- t-Hf₀.₅Zr₀.₅O₂ (112) slab in vacuum (P42/nmc, 8 cation layers), indices based on a 3.6 × 3.6 × 5.2 Å unit cell, alternating Hf/Zr layers, 1 substitution(s) of 2 F for one O per 37 Å² on each side: r2SCAN+rVV10 (remark: not checked against measurements; it may have no barrier to the lower form; only metastable) surface energy (mean of both faces, relative to the crystal and free HF and H2O at 0 K) 0.54 J/m², energy relative to the bulk monoclinic (P21/c) phase and free HF and H2O at 0 K 248.2 meV per cation, energy above the lowest structure found for this film 48 meV per cation, magnitude of the difference between its faces' vacuum levels 0.22 eV
- unsupported (110) thin film of I41/amd anatase TiO₂ with a thickness of 12 metal-atom layers, each surface carrying 1 added HF per 25 Å²: r2SCAN on r2SCAN+rVV10 geometries (remark: not checked against measurements) surface energy (mean of both faces, relative to the crystal and free HF at 0 K) 0.08 J/m², energy change from the bare film (per HF taken up, negative if favorable) -1.981 eV